Compound  Space group  System  Theory  Remark  Result
Cu2CdIn2Se5  Cm  (100) surface, ending in CuSe over Se and, on the other side, ending in InSe over CuSe  r2SCAN+rVV10  -  average surface energy 0.66 J/m²; average of the principal surface stresses (mean of both faces, tension positive) 0.6 N/m
ZnS  -  Cl migration by the vacancy mechanism, zinc-blende, on S's site, paired with a vacancy of S, charge +3  r²SCAN  The guest and the vacancy have formal charges of one sign, so they may repel, and be kept together only by the definition; this method missed its lab check  activation energy for 3D migration 1.59 eV
Ca3Bi2O7  Cmc2_1, No. 36  (010) facet, terminated by 4 O, with O beneath  r²SCAN  -  work function Φ 4.72 eV
La3NbO4Se2F2  Pnma, No. 62  O-site vacancy, Wyck. 4c, x/a = 0.28, y/b = 0.25, z/c = 0.4  r2SCAN with HSE06 band edges  further charges may be stable; By its imaginary polar vibration the perfect crystal would distort at 0 K, and these numbers are for the undistorted form  zero-phonon line for hole capture in charge state +1 1.47 eV; reorganisation energy λ for hole capture by a centre of charge +1 0.84 eV; average phonon energy for hole capture in charge state +1 48 meV; Huang–Rhys factor S (lower bound, hole capture, q = +1) 17.5; classical NMP hole-capture barrier (initial charge state +1) 0.12 eV; photoluminescence peak energy for radiative recombination of a valence-band hole with the defect in charge state +1 0.63 eV
Zn4SeS3  R3m  (11-20) surface, ending in Zn4SeS3 over Zn4SeS3, from the bulk band edges  HSE  -  conduction band minimum below the vacuum level 3.57 eV
ordered W0.5Mo0.5S2  Amm2, No. 38  S-on-W antisite defect  r2SCAN+rVV10 with HSE06 band edges  -  zero-phonon energy for electron capture at a centre of charge 0 0.83 eV; Franck–Condon relaxation energy on electron trapping by the 0 charge state 0.04 eV; emission peak energy for radiative electron capture in charge state 0 0.78 eV; photoluminescence linewidth at room temperature for recombination of a conduction-band electron with the defect in charge state 0 0.11 eV
Li7NbO6  R3, No. 146  (11-23) facet, Li-terminated, with 2 Li beneath, from the bulk band edges  HSE  -  conduction band minimum below the vacuum level 0.38 eV
Ba2TeSe2  I4/mmm, No. 139  Te-site vacancy, at the defect's most favorable μ limit  r2SCAN+rVV10 with HSE06 band edges  -  ΔH_f (E_F = E_VBM + E_g/2) 0.84 eV
Ga2SiS  I-42d, No. 122  Si-on-S antisite defect  r2SCAN with HSE06 band edges  -  number of unpaired electrons (q = 0) 0.00; number of unpaired electrons (q = -1) 1; number of unpaired electrons (q = -2) 0.00
Ca3Al2P4  C2/c, No. 15  P-on-Al antisite defect  r2SCAN with HSE06 band edges  further charges may be stable  (2+/0) defect level above the top of the valence band 0.75 eV; (2+/0) defect level below the bottom of the conduction band 1.18 eV; (0/2-) defect level above the top of the valence band 1.41 eV; (0/2-) defect level below the bottom of the conduction band 0.52 eV
gadolinium titanate  Cmc2_1, No. 36  (100) facet, Gd2Ti2O7-terminated, with Gd2Ti2O7 beneath, from the bulk band edges  HSE  -  ionisation energy 6.34 eV
double perovskite La2NiIrO6  -  (010) facet, terminated by 2 O, with La beneath  r²SCAN  -  site-projected magnetic moment of the outermost Ni atoms 1.55 Bohr magnetons; site-projected magnetic moment of the outermost Ir atoms 0.45 Bohr magnetons